First-principles data

MS2 predicts that TlSbO₄(100) surface [Cmmm] (d_slab = 10.3 Å) has a work function φ of 6.97 eV.
HSE12s gives the (010) surface of Sr2AgAl [P21/m] (9.3 Å film) a work function φ of 2.83 eV.
SCAN+rVV10 gives a (100) slab of Ni₂Si (thickness of about 8 Å, with substitution of the outermost Ni by Pd) a work function φ of 4.92 eV.
HSE predicts that InCu₃Au₂(101̄0) surface [P6̄2m] (d_slab = 17.0 Å) has a work function φ of 4.70 eV.
HSE predicts that In₄AgY₅(110) surface [P4/mmm] (d_slab = 10.0 Å) has a work function φ of 3.49 eV.
BEEF-vdW gives the (10-10) surface of Ca3ZnAl3Ge2 [P-62m] (6.0 Å film) a work function φ of 3.52 eV.
r2SCAN+rVV10 gives Mn_Pd (10-fold site) in a sheet of SnPd₅Se₂ (1 out of 20) (remark: doubtful) a work function φ of 4.99 eV.
r²SCAN gives NaPoSe₂(101) surface [I4₁/amd] (d_slab = 10.7 Å) a work function φ of 3.96 eV.
GGA-PBEsol predicts that a (001) slab of AlLa₃Mg (approximately 11 Å in thickness, {110}-oriented in the parent tetragonal frame, samarium in place of the outermost lanthanum) has a work function φ of 3.16 eV.
HSE predicts that Ir₂HfSc(110) surface [P4/mmm] (d_slab = 6.6 Å) has a work function φ of 4.35 eV.
SOGGA predicts that the (11-20) surface of Sc2C [P-3m1] (9.9 Å film) has a work function φ of 2.99 eV.
GGA-PBEsol predicts that Ir₂SrAs₂(100) surface [I4/mmm] (d_slab = 4.0 Å) has a work function φ of 4.56 eV.
GGA-PBEsol predicts that the (10-10) surface of PdSn [P63/mmc] (3.5 Å film) has a work function φ of 4.49 eV.
HSE gives the (001) surface of Zr2NiCu [P21/m] (11.9 Å film) a work function φ of 2.91 eV.
GGA-PBEsol gives the (110) surface of NbRuCu [I4mm] (11.4 Å film) a work function φ of 4.70 eV.
vdW-DF3-opt1 predicts that InRuSc(110) surface [I4mm] (d_slab = 9.5 Å) has a work function φ of 4.32 eV.
HSE gives In₈Au(100) surface [I4/mmm] (d_slab = 4.9 Å) a work function φ of 4.19 eV.
GGA-PBEsol gives the (100) surface of YbCu2Si2 [I4/mmm] (7.8 Å film) a work function φ of 4.16 eV.
HSE gives Al₃Ga₂O₈(100) surface [C2/m] (d_slab = 4.5 Å) a work function φ of 7.02 eV.
HSE06+D3(BJ) gives a two-dimensional crystal of Sn₂TaS₄Se₂ [C2/m] (number of layers: 2) a work function φ of 5.42 eV.
r2SCAN+rVV10 gives the (11-20) surface of In2AuCoSb2 [R-3m] (8.9 Å film) a work function φ of 4.60 eV.
r2SCAN+SOC gives Ir₂Nb₂Mg(100) surface [P4/mbm] (d_slab = 7.6 Å) a work function φ of 4.20 eV.
BEEF-vdW gives InZn₂Y₈(110) surface [C2/m] (d_slab = 14.4 Å) a work function φ of 2.99 eV.
HSE12s gives the (100) surface of Pt2NiCu3 [C2/m] (3.9 Å film) a work function φ of 4.75 eV.